(001)-oriented monoclinic P21/c Hf0.5Zr0.5O2 between two O-ended RuO2(100) electrodes, short-circuited, 8 cation planes thick, ordered alloy, clamped to the polar phase's lattice, twofold axis a along the polar phase's long axis, rutile RuO2 strained to fit the film, abrupt single-domain model
functional: PBEsol on r2SCAN+rVV10 geometries
remark: not checked against measurements; an energy is sensitive to spin; the reference film became distorted at an interface
E(capacitor) − E(same capacitor, polar film): -2 meV per formula unit
part of the energy relative to the polar capacitor that comes from the two interfaces and the field: 0.45 J m⁻²

shorted capacitor of tetragonal (P42/nmc) ZrO2 (100) between RuAl(110) electrodes, 8 cation planes thick, clamped to the polar phase's lattice, pseudocubic indices, fourfold axis in the plane along the polar phase's long axis, CsCl-type RuAl strained to fit the film, abrupt single-domain model
functional: PBEsol on r2SCAN+rVV10 geometries
remark: not checked against measurements
E(capacitor) − E(same capacitor, polar film): 29 meV per formula unit
part of the energy relative to the polar capacitor that comes from the two interfaces and the field: -0.07 J m⁻²